{"compound": "4H-SiC", "space_group": "P63mc", "system": "point defect B_i, 4H polytype, +3 charge state, defect concentration 1×10²⁰ cm⁻³, free-carrier scattering neglected, directionally averaged", "method": "r2SCAN + T-matrix and Boltzmann transport", "remark": "this method missed its lab check on dopants that give free carriers; the defect's scattering is probably a little low", "lattice thermal conductivity at 300 K (free paths limited by boundaries to 20 nm) [W/(m K)]": 24.7, "lattice thermal conductivity at 300 K (free paths limited by boundaries to 100 nm) [W/(m K)]": 58.9, "lattice thermal conductivity at 300 K (free paths limited by boundaries to 1000 nm) [W/(m K)]": 144}